Computed values

When Ge substituting for In (site 1 of 2) in gamma-InSe in R3m (1 in 14) is calculated with r²SCAN+rVV10, the substitution energy is 1.84 eV.
When Ba substituting for K in buetschliite (K2CaC2O6) (1 in 8) is calculated with PET-OMat-S+D3(BJ) (machine-learned potential), the substitution energy is -1.20 eV.
We ran MACE-MPA-0 (machine-learned potential) on Mg substituting for Si (site 5 of 9) in GeSi3 in P3m1 (1 in 27) and found that its substitution energy is 1.20 eV.
When Li substituting for Mg in SrMg2As2 in P-3m1 (under -3% of biaxial strain in the (0001) plane (on the ordered crystal's own axes), 1 in 12) is calculated with SevenNet-0 (machine-learned potential), the substitution energy is 0.30 eV.
When Zn substituting for Ga in Ga2AlSb3 in I-4m2 (under -1% of biaxial strain in the (001) plane, 1 in 10) is calculated with DFT (PBEsol) (remark: doubtful), the substitution energy is 0.37 eV.
We ran SevenNet-0 (machine-learned potential) on Ge substituting for Si (site 2 of 2) in α-Si3N4 (1 in 12) and found that its substitution energy is 2.51 eV.
We ran PET-MAD-S 1.6 (machine-learned potential) on Zr substituting for Nb in NbWAl10 in P312 (1 in 4) and found that its substitution energy is 0.13 eV.
We ran MACE-MPA-0 (machine-learned potential) on P substituting for O (site 4 of 4) in BaSrTi2O6 in Pm (1 in 18) and found that its substitution energy is 7.25 eV.
We ran DFT (PBEsol) on Nb substituting for Ta (site 1 of 3) in TiTa3C3 in R3m (1 in 12) (remark: doubtful: it includes the strain energy of another functional's geometry) and found that its substitution energy is 0.01 eV.
We ran PET-OMat-S (machine-learned potential) on Hf substituting for Zr in Ba2ZrTiO6 in P4mm (1 in 4) and found that its substitution energy is -0.40 eV.
When Ge substituting for Al in Ga2AlP2As in P3m1 (1 in 4) is calculated with MACE-MPA-0 (machine-learned potential), the substitution energy is 1.15 eV.
When As substituting for Se in Sn3SeTe2 in P-3m1 (under -0.75% of biaxial strain in the (0001) plane ({111} on the underlying cubic axes), 1 in 4) is calculated with PET-OMat-S (machine-learned potential), the substitution energy is 0.78 eV.